formula  space group  functional  result  experimental value
tetragonal CaEuRu4P4  P4/mmm, no. 123  r²SCAN  largest atomic moment 6.78 μB; magnetisation 0.47 T; size of the spin polarisation at Fermi level 12 %; lead of parallel spins over the best other order 1 meV per magnetic atom  -
tetragonal MnFe2O4  I-4, no. 82  r2SCAN+U  largest atomic moment 4.05 μB; magnetisation 0.60 T; lead of parallel spins over the best other order -279 meV per magnetic atom  MnFe2O4 (jacobsite, Fd-3m): saturation magnetisation = 0.503 T; MnFe2O4 (spinel, Fd-3m): ordered moment = 4.6 μB (powder, for Mn, 4.2 K, mean over tetrahedral A site, about 81% Mn, rest Fe, neutron diffraction)
orthorhombic MnNb2S4  Pnnm, no. 58  r2SCAN+rVV10  largest atomic moment 4.10 μB; magnetisation 0.00 T; lead of parallel spins over the best other order -77.4 meV per magnetic atom  -
orthorhombic Ba3SrCuO5  Imm2, no. 44  r²SCAN  largest atomic moment 0.43 μB; magnetisation 0.00 T; lead of parallel spins over the best other order -65 meV per magnetic atom  -